TASK gives interstitial O near the interface of amorphous ZrO2 on amorphous Al2O3 (5.3 Å into the amorphous ZrO2 from interface 1, bonded to 3 Zr at charge +2, bonded to 3 Zr at charge -2) (remark: one site in one model; shallow levels aren't counted; the defect moves or rebonds away from this site; its depth differs with its charge) a stable defect charge at E$_{F}$ − E$_{V}$ = 0, with E$_{V}$ that of a-ZrO$_{2}$ of 2 e and a stable charge state with the Fermi level at the conduction band minimum of a-ZrO$_{2}$ of -2 e.
TASK predicts that interstitial O near the interface of amorphous ZrO2 on amorphous SiO2 (0.4 Å into the amorphous ZrO2 from interface 1, bonded to 1 O + 1 Zr at charge +2, bonded to 1 Si + 1 Zr at charge -2) (remark: one site in one model; shallow levels aren't counted; includes a wider rearrangement of the stack) has a stable defect charge at E$_{F}$ − E$_{V}$ = 0, with E$_{V}$ that of a-ZrO$_{2}$ of 1 e and a stable charge state with the Fermi level at the conduction band minimum of a-ZrO$_{2}$ of -2 e.